DFT results

Within r2SCAN, interstitial C paired with Ni substituting for Mo in Mo (Im-3m, No. 229) (supercell of 108 sites, pair distance 3.59 Å, 2 shared host neighbours, C with 6 neighbouring Mo) (remark: not checked against measurements; the interaction reaches far, so further shells and periodic images may matter) is found to have an Eb (positive if bound) of 0.129 eV. Within PBEsol on rescaled r2SCAN geometries, the Co-C pair (Co on Cu's site and interstitial C) in Cu (Fm-3m) (108-site supercell, 4.03 Å apart, sharing 1 host neighbour, C beside 6 Cu) (remark: not checked against measurements) is found to have an Eb (positive if bound) of 0.027 eV.